- Bi$_{5}$Ti$_{3}$Cs (P6/mmm): Eliashberg theory (on r²SCAN's linear response, with PBEsol's spin-orbit correction) linear specific heat coefficient γ$_{el}$ (r2SCAN, incl. any SOC correction) 16.28 mJ/(mol K²), r2SCAN superconducting critical temperature from the anisotropic Eliashberg equations with any spin–orbit coupling (SOC) correction applied 0.7 K, electron-phonon coupling parameter λ$_{el}$-ph 0.45, T$_{c}$ (isotropic Migdal–Eliashberg) 0.4 K, clean-limit London penetration depth (r2SCAN, with any spin-orbit correction) 69 nm, r2SCAN superconducting coherence length in the clean limit, including any spin-orbit correction 1144 nm